Simulation summary

dissociation of adsorbed NbH$_2$ into NbH* and H* on Si-terminated NbSi$_2$(10-12) was studied in rev-vdW-DF2 (remark: the surface itself rearranges), where its breaking Nb-H bond distance at the TS equals 2.74 Å, its ν$_{imag}$ of the transition state (magnitude, slab frozen) equals 442 cm⁻¹, its Bader charge on the adsorbate in the transition state (net) equals -0.29 e and its ZPE difference between transition state and initial state equals -0.05 eV.